Calculations on ordered CuAl<sub>0.25</sub>Ga<sub>0.75</sub>Se<sub>0.5</sub>Te<sub>1.5</sub> [#1] with MACE-MPA-0 (machine-learned potential) yield a Hill-averaged shear modulus G<sub>H</sub> of 21.49 GPa, an aggregate Young's modulus Y (VRH) of 56.03 GPa, a highest Gamma-point phonon wavenumber of the calculated cell of 306.1 cm-1, a mixing energy relative to Cu<sub>2</sub>Ga<sub>2</sub>SeTe<sub>3</sub> and Cu<sub>2</sub>Al<sub>2</sub>SeTe<sub>3</sub> in the Cm structure of -0.923 meV/atom, a Poisson's ratio ν<sub>H</sub> in the Hill approximation of 0.303 and a polycrystalline P-wave velocity of 3.737 km s⁻¹.
Calculations on In<sub>5</sub>AlP<sub>2</sub>As<sub>4</sub> [#156] with DFT-LDA (remark: doubtful: it includes the strain energy of another functional's geometry) yield an E<sub>form</sub> of -0.22 eV per atom.
With DFT-LDA, we obtain for HfTi<sub>2</sub>SiO<sub>8</sub>(100) [#35] (film thickness 9.6 Å) an ionisation energy of 7.59 eV.
Calculations on a sulfur atom occupying a fluorine lattice site in SrPO<sub>3</sub>F (strontium monofluorophosphate) [#14] (site fraction 1/4) with GW (G0W0 from r2SCAN) yield a computed largest eigenvalue gap in the neighborhood of the Fermi level of 4.438 eV and a computed energy gap between occupied and unoccupied states of 3.100 eV.